Simulation summary

Cd$_2$Sn$_2$GeTe$_3$Se$_2$ in R3m; r2SCAN; magnetic moment: 0.00 μB/atom
Ag$_2$AuSn$_5$P$_6$ in P$\bar{3}$m1; r2SCAN; bulk modulus: 77 GPa
Li$_4$MoO$_5$ in I4; r2SCAN+U; magnetic moment: 0.00 μB/atom
ZrF$_2$ in P$\bar{1}$; r2SCAN; shear modulus: 35 GPa; Young's modulus: 91 GPa
NbVO$_4$ in I4$_1$md; HSE06, on the structure from r2SCAN; electronic permittivity: 5.73
LiLaMg$_2$ in F$\bar{4}$3m; PBEsol; logarithmic mean energy of the phonons that couple: 11.2 meV; product of λ and the phonons' mean square energy: 48 meV²
Al$_2$BiSb in P$\bar{4}$m2, temperature: 300; Boltzmann equation in PET-MAD, on a structure that the potential relaxed and DFT didn't; share of the lattice thermal conductivity that is tunnelling between modes at 300 K by the Boltzmann equation in a learned potential: 0.11 %; share of the heat-carrying phonons' scattering that is by four-phonon collisions at 300 K by the Boltzmann equation in a learned potential: 17.6 %; free path beyond which half of the heat is carried at 300 K by the Boltzmann equation in a learned potential: 221.6 nm; lattice thermal conductivity along a at 300 K by the Boltzmann equation in a learned potential: 24.30 W/(m K); lattice thermal conductivity along b at 300 K by the Boltzmann equation in a learned potential: 24.30 W/(m K); lattice thermal conductivity along c at 300 K by the Boltzmann equation in a learned potential: 20.64 W/(m K)
Nd14Cu2P6S7 in R-3m; r2SCAN; lowest optical vibration at Γ: 12 cm⁻¹; highest vibration at Γ, without the longitudinal shift: 302 cm⁻¹
NbBSe in P$\bar{3}$m1; r2SCAN; magnetic moment: 0.00 μB/atom
Pb3Ti4SnW4O24 in P1, gap: G0W0, wavelength: 532, pitch: 239, height: 266; r2SCAN with the gap of G0W0 from r2SCAN, with independent particles; film's refractive index n at 532 nm: 2.52; film's extinction coefficient k at 532 nm: 0.00
AcMgSb$_2$ in Pbcm; optB86b-vdW; density: 6.86 g/cm³; energy above competing phases: -22 meV/atom; states at Fermi level: 0.17 per eV per atom
delafossite LaCuO$_2$; a model fitted to full electron-phonon transport (PBEsol, on bands fitted to HSE06's); best power factor with electrons, as a mean over directions, by a model fitted to full matrix elements: 6.8 μW/(cm K²)
Sc2S3 in C2/m; r2SCAN; density: 2.87 g/cm³; energy above competing phases: 49 meV/atom; cohesive energy: 5.53 eV/atom [lab value: Sc2S3 (Fddd): cohesive energy = 5.71 eV per atom (heats of formation); Sc2S3 (orthorhombic, Fddd): density = 2.91 g/cm³ (298 K)]
Bi$_3$IrO$_7$ in Cmcm; r2SCAN (remark: the magnetic order is undecided); largest atomic moment: 0.29 μB; magnetisation: 0.06 T; size of the spin polarisation at Fermi level: 14 %; lead of parallel spins over the best other order: -1 meV per magnetic atom
Zr$_3$SeS$_5$ in Pmn2$_1$; r2SCAN+rVV10; computed band gap: 1.14 eV
Ga$_2$S$_3$ in R$\bar{3}$m; HSE06 with spin-orbit coupling where it matters, over all directions; electron effective mass: 0.26 m_e
LaGa$_3$O$_6$ in C2/c; HSE06; computed least direct gap: 4.73 eV; density: 5.99 g/cm³; energy above competing phases: 13 meV/atom
IrSiS in P21/c; HSE06; formation energy: -0.78 eV/atom
PdSe in P42/m; r2SCAN; shear modulus: 25 GPa; Young's modulus: 69 GPa
KRuO$_3$ in P6$_3$/mmc; r2SCAN (remark: without LO-TO splitting); highest zone-center phonon: 775 cm-1
Cu$_4$CdSn in P6$_3$mc; r2SCAN; density: 9.18 g/cm³; energy above competing phases: 43 meV/atom; cohesive energy: 3.28 eV/atom; states at Fermi level: 0.23 per eV per atom
(0 0 1)-oriented Lu$_5$CN$_4$ surface in P4/nmm; r2SCAN; surface energy: 1.28 J/m2
Rb2SnTe4 in C2/m, (11-1) surface; r2SCAN+rVV10; surface energy: 0.14 J/m2
güggenite (Cu$_2$MgO$_3$); r2SCAN+U+rVV10; formation energy: -1.55 eV/atom